Computed values

| crystal | symmetry | system | method | remark | ionization potential [eV] | expt. |
|---|---|---|---|---|---|---|
| aluminum gallium oxide AlGaO3 | R3c | (11-20)-oriented surface, 4.9 Å slab | GGA-PBE | - | 6.79 | - |
| AsGa2In3P4 | Imm2 | (010)-oriented surface, 4.1 Å slab | r²SCAN | - | 5.20 | - |
| 3R-molybdenum ditelluride | R3m | freestanding sheet, N = 2 layers | rev-vdW-DF2 | doubtful | 4.97 | MoTe2 (P63/mmc): ionisation energy 4.9 eV ((0001) face, photoemission) |
| NaSbSeTe | R3m | (11-20) surface, 8.4 Å film | GGA-PBEsol | - | 4.50 | - |
| 4H-gallium selenide | - | freestanding sheet, N = 3 layers | HSE06@PBE | - | 5.68 | GaSe (phase not stated): ionisation energy 5.4 eV |
| indium scandium oxide InScO3 | R3c | (11-20)-oriented surface, 8.1 Å slab | r²SCAN | - | 6.83 | - |
| beta-HgS | F-43m | (110) surface, 4.2 Å film | LAK | - | 5.80 | HgS (phase not stated): ionisation energy 5.9 eV (photoelectric threshold) |
| rock-salt AgCl | Fm-3m | (001) surface, 16.9 Å film | GGA-PBEsol | - | 5.44 | AgCl (Fm-3m): ionisation energy 7.55 eV (UPS) |